| compound | symmetry | system | functional | result |
|---|---|---|---|---|
| BaSrP2F10 | Imm2 | in the BaSrB2F10 lattice | r2SCAN meta-GGA | theoretical minimum vertical band gap 4.616 eV |
| CoAu3Ni3 | Imm2 | - | r2SCAN meta-GGA | theoretical band gap 0.0 eV |
| VWO5 | C2/c | - | GGA-PBEsol | enthalpy of formation -2.3 eV/atom |
| HfTiZr2O2 | P1 | - | HSE03 | theoretical band gap 0.0 eV |